Simulation summary

HSEsol run on Li4TiS4 (lithium titanium sulfide) (space group P-43m, #215) finished: energy relative to the most stable decomposition products = 91 meV/atom
r2SCAN+rVV10 run on Cs3W5S10F3 (space group P-1) finished: energy relative to the most stable decomposition products = 42 meV/atom
r2SCAN+rVV10 run on BrCaI (space group C2/m, #12) finished: energy relative to the most stable decomposition products = 22 meV/atom
DFT-PBE run on IrSi2 (iridium silicide) (space group Fm-3m, #225) finished: energy relative to the most stable decomposition products = 49 meV/atom
r2SCAN+D4 run on BiSbTeS2 (space group P21/c) finished: energy relative to the most stable decomposition products = 50 meV/atom
r2SCAN+U+rVV10 run on FO3V2 (space group Imma, #74) finished: energy relative to the most stable decomposition products = -1 meV/atom
DFT-r2SCAN run on CeNH (space group F-43m) finished: energy relative to the most stable decomposition products = -31 meV/atom
r2SCAN+rVV10 run on TlScZrS6 (thallium scandium zirconium sulfide) (space group C2/m, #12) finished: energy relative to the most stable decomposition products = 30 meV/atom
DFT-r2SCAN run on As2MgSi (space group C222, #21) finished: energy relative to the most stable decomposition products = 27 meV/atom
DFT-r2SCAN run on AlBLi2O4 (space group Pmn21, #31) finished: energy relative to the most stable decomposition products = 56 meV/atom
DFT-PBE run on Nb6InSn (space group Pm-3) finished: energy relative to the most stable decomposition products = 13 meV/atom
r2SCAN+rVV10 run on SrCdSb2 (strontium cadmium antimonide) (space group Imm2, #44) finished: energy relative to the most stable decomposition products = 4 meV/atom